Simulation summary

PET-OMat-S (machine-learned potential) run on NbNi [#123] (remark: without LO-TO splitting) finished: highest Γ-point phonon frequency = 233 cm-1
MACE-MPA-0 (machine-learned potential) run on Y5RuAg4 [#123] (remark: without LO-TO splitting) finished: highest Γ-point phonon frequency = 170 cm-1
GGA-PBEsol run on TiNiSi [#189] (remark: without LO-TO splitting) finished: highest Γ-point phonon frequency = 439 cm-1
GGA-PBEsol run on Fe2Pd6Cu [#69] (remark: without LO-TO splitting) finished: highest Γ-point phonon frequency = 246 cm-1
PET-OMat-S (machine-learned potential) run on Ti2Ga5 [#127] (remark: without LO-TO splitting) finished: highest Γ-point phonon frequency = 265 cm-1
GGA-PBEsol run on CuBiO3 [#14] (remark: without LO-TO splitting) finished: highest Γ-point phonon frequency = 627 cm-1
GGA-PBEsol run on Ca2W2N5 [#12] (remark: without LO-TO splitting) finished: highest Γ-point phonon frequency = 946 cm-1
GGA-PBEsol run on La5AgZn4 [P4/mmm] (remark: without LO-TO splitting) finished: highest Γ-point phonon frequency = 123 cm-1